r²SCAN run on Ag5Sb3 (Cmmm) finished: hyperbolic window width = 0.00 eV, mean ε2 over 800–2500 nm (interband only, no Drude term) = 48
r²SCAN run on AlHf3Sc2 (#65) finished: hyperbolic window width = 0.00 eV, mean ε2 over 800–2500 nm (interband only, no Drude term) = 46
r²SCAN run on Ga4In5 (#12) finished: hyperbolic window width = 0.00 eV, mean ε2 over 800–2500 nm (interband only, no Drude term) = 99
r²SCAN run on In3La2 (#43) finished: hyperbolic window width = 0.00 eV, mean ε2 over 800–2500 nm (interband only, no Drude term) = 33
r²SCAN run on Ga2InAu2 (#11) finished: hyperbolic window width = 0.00 eV, mean ε2 over 800–2500 nm (interband only, no Drude term) = 59
r²SCAN run on Nb2FeCo9 (P4/mmm) finished: hyperbolic window width = 0.00 eV, mean ε2 over 800–2500 nm (interband only, no Drude term) = 51
r²SCAN run on Sc4MgIr3 (R-3m) finished: hyperbolic window width = 0.00 eV, mean ε2 over 800–2500 nm (interband only, no Drude term) = 27
r²SCAN run on Cu6CaSb2 (#123) finished: hyperbolic window width = 0.00 eV, mean ε2 over 800–2500 nm (interband only, no Drude term) = 28
r²SCAN run on ZnRh4 (#87) finished: hyperbolic window width = 0.00 eV, mean ε2 over 800–2500 nm (interband only, no Drude term) = 104
r²SCAN run on Y2MgPd3Al4 (P-4m2) finished: hyperbolic window width = 0.00 eV, mean ε2 over 800–2500 nm (interband only, no Drude term) = 36
r²SCAN run on SnGa4Au3Sr2 (#115) finished: hyperbolic window width = 0.00 eV, mean ε2 over 800–2500 nm (interband only, no Drude term) = 38
r²SCAN run on RhMoV6 (#65) finished: hyperbolic window width = 0.00 eV, mean ε2 over 800–2500 nm (interband only, no Drude term) = 62